transition-state theory on r2SCAN+rVV10 gives the etch step (*O)2Si(OH)2 + H2O(g) → (*O)Si(OH)3 + *OH (H2O breaking the Si-O back bond) on α-quartz SiO₂(0001) with 9.7 OH per nm², all in geminal Si(OH)2 pairs (in-plane supercell area: 1.44 nm2) (remark: this method missed its lab check on barriers) a log10 of the rate per vacant site in s⁻¹ for barrier crossing from the gas phase, 1 Torr and 25 °C of -20.9, a log10 of the rate per vacant site in s⁻¹ for barrier crossing from the gas phase, 1 Torr and 250 °C of -11.1, a log10 of the rate per vacant site in s⁻¹ for barrier crossing from the gas phase, 1 Torr and 600 °C of -5.8, a log10 of the rate coefficient in s⁻¹ for crossing the activation barrier from the adsorbed state, 25 °C of -18.6, a log10 of the rate coefficient in s⁻¹ for crossing the activation barrier from the adsorbed state, 250 °C of -5.4 and a log10 of the rate coefficient in s⁻¹ for crossing the activation barrier from the adsorbed state, 600 °C of 1.6.